DFT results

(2×2)-O/Ru(0001) (0.25 ML, hcp hollow), surface Ru atom (bonded to H and 9 Ru, and to Si of the adsorbate; 1.2 Å below the adsorbate-free surface's top heavy atom) beside reacted SiH3(NMe2) (split into C2H7NSi (on Ru) and 2 × H (on Ru)), 0.99 nm⁻² coverage | PBEsol ΔSCF on r2SCAN+rVV10 geometries (remark: its lab check passed, but had no case like this; other products may be lower) | core-level Ru 3d5/2 binding energy (from the Fermi level, calibrated to one measured line): 279.70 eV | core-level Ru 3d5/2 binding-energy shift (relative to the substrate's own line): -0.30 eV
bare, unpassivated (110) RuAl, surface Ru atom (bonded to H, 6 Al and 4 Ru; level with the adsorbate-free surface's top heavy atom) beside reacted SiH2I2 (split into SiH (on Ru), H (on Ru), I (on Ru) and I (on Al and Ru)), 1.00 nm⁻² coverage | RPBE ΔSCF on r2SCAN+rVV10 geometries (remark: its lab check passed, but had no case like this; its calibration, in a metal, may not carry over; other products may be lower) | core-level Ru 3d5/2 binding energy (from the Fermi level, calibrated to one measured line): 278.62 eV